DFT results

Task: estimate the LAK on r2SCAN geometries result for an O atom (of a hydroxyl; neighbours Ga at 1.93 Å (which has 4 O), In at 2.36 Å (6 O), Zn at 2.44 Å (5 O); H at 0.967 Å; 0.97 Å from the defect) at interstitial H (charge +1; as a hydroxyl; nearest metals Ga at 2.5 Å, Zn at 2.7 Å, In at 2.9 Å, Ga at 3.0 Å and In at 3.0 Å) in InGaZnO₄ in a low-density amorphous state at 5.24 g/cm³ (remark: such values missed their lab check; a learned potential made the glass).
Answer: ¹⁷O quadrupole coupling C_Q (eQV_zz/h) -7.08 MHz and asymmetry ηQ of the quadrupole coupling tensor 0.28